With DFT-HSE06, we obtain for the (110) surface of Ti5CN4 (I4/mmm) (6.3 Å film) (remark: doubtful: it includes the strain energy of another functional's geometry) a surface energy of 1.5 J/m².
Calculations on the (100) AsBa$_{2}$GaSn surface (P2$_{1}$/m) (22.6 Å thick) with SevenNet-0 (machine-learned potential) yield a surface energy of 0.2 J/m².
Calculations on the (110) AsNbP$_{2}$Ta$_{2}$ surface (Amm2) (9.5 Å thick) with PET-MAD-S 1.6 (machine-learned potential) yield a surface energy of 2.7 J/m².
Calculations on the (0001) Ni$_{3}$Ta surface (R$\bar{3}$m) (19.2 Å thick) with r2SCAN+rVV10 yield a surface energy of 2.7 J/m².
With DFT-r2SCAN, we obtain for the (11$\bar{2}$0) Ag$_{2}$Ga$_{2}$MgSr surface (P$\bar{3}$m1) (9.0 Å thick) a surface energy of 0.9 J/m².
Calculations on the (10$\bar{1}$0) ScZn$_{2}$ surface (P6$_{3}$/mmc) (13.5 Å thick) with r2SCAN+rVV10 yield a surface energy of 1.6 J/m².
With DFT (LDA), we obtain for the (001) Cl$_{4}$HgK$_{2}$ surface (C2/m) (13.8 Å thick) (remark: doubtful: it includes the strain energy of another functional's geometry) a surface energy of 0.1 J/m².
With HISS, we obtain for the (11$\bar{2}$0) RbScTe$_{2}$ surface (R$\bar{3}$m) (10.6 Å thick) (remark: doubtful: it includes the strain energy of another functional's geometry) a surface energy of 0.4 J/m².
Calculations on the (11$\bar{2}$0) CdCs$_{2}$K$_{2}$P$_{2}$ surface (R$\bar{3}$m) (8.6 Å thick) with SevenNet-0 (machine-learned potential) yield a surface energy of 0.2 J/m².
Calculations on the (100) IrPtZnZr surface (I$\bar{4}$m2) (10.2 Å thick) with BLYP (remark: doubtful: it includes the strain energy of another functional's geometry) yield a surface energy of 1.7 J/m².
Calculations on a (100)-oriented surface of CdTe (cadmium(II) telluride) (P4$_{2}$/mnm) (11.9 Å thick) with DFT-r2SCAN yield a surface energy of 0.2 J/m².
Calculations on the (110) surface of CsAlSe2 (Ama2) (13.8 Å film) with N12-SX (remark: doubtful: it includes the strain energy of another functional's geometry) yield a surface energy of 0.4 J/m².
With DFT-PBEsol, we obtain for the (110) AlMn$_{5}$Nb$_{4}$ surface (P4/mmm) (6.4 Å thick) a surface energy of 2.6 J/m².
With DFT-r2SCAN, we obtain for the (100) ramsdellite-type titania surface (4.7 Å thick) a surface energy of 0.7 J/m². Experimentally, TiO2 (rutile, P42/mnm) has a mean surface energy of 2.2 J/m² (anhydrous surface).
Calculations on the (100) BaMgS$_{2}$ surface (Pmmn) (12.5 Å thick) with r2SCAN+D4+SOC (remark: doubtful: it includes the strain energy of another functional's geometry) yield a surface energy of 0.7 J/m².
Calculations on the (100) AsLaNiRhSn surface (P4/nmm) (4.3 Å thick) with DFT-PBEsol yield a surface energy of 1.1 J/m².
With DFT-PBEsol, we obtain for the (010) surface of NiGeP3 (Cc) (21.1 Å film) a surface energy of 0.9 J/m².
With DFT-PBEsol, we obtain for the (110) surface of TaTcIrAl (F-43m) (6.5 Å film) a surface energy of 2.9 J/m².
With DFT-r2SCAN, we obtain for the (110) surface of NiCuAl2 (Fm-3m) (6.2 Å film) a surface energy of 1.5 J/m².
With r2SCAN+SOC, we obtain for the (110) surface of ZrPd4Zn5 (P4/mmm) (8.7 Å film) (remark: doubtful: it includes the strain energy of another functional's geometry) a surface energy of 1.4 J/m².
Calculations on the (100) C$_{2}$CaCoFe surface (I$\bar{4}$m2) (8.5 Å thick) with r2SCAN+rVV10 (remark: doubtful: it includes the strain energy of another functional's geometry) yield a surface energy of 2.4 J/m².
Calculations on the (11$\bar{2}$0) Cd$_{3}$S$_{2}$Te surface (P3m1) (8.5 Å thick) with DFT-PBEsol yield a surface energy of 0.3 J/m².
With DFT-PBEsol, we obtain for the (010) Pd$_{5}$Te surface (C2/m) (7.9 Å thick) a surface energy of 1.7 J/m².
With SOGGA, we obtain for the (110) BaCaZn surface (P4/mmm) (5.5 Å thick) (remark: doubtful: it includes the strain energy of another functional's geometry) a surface energy of 0.5 J/m².